DFT results

crystal, case, method, remark, shortest nonbonded distance from adsorbate H to surface Ga [Å], largest change in Ru-C bond length on adsorption [Å]
"RuCp2 adsorbed on GaN(10-10), with one F on each top Ga and one H on each top N", "coverage 1.01 per nm², intact", r²SCAN+rVV10, "the gap nearly closes, so it's sensitive to the cell and method", 2.99, -0.014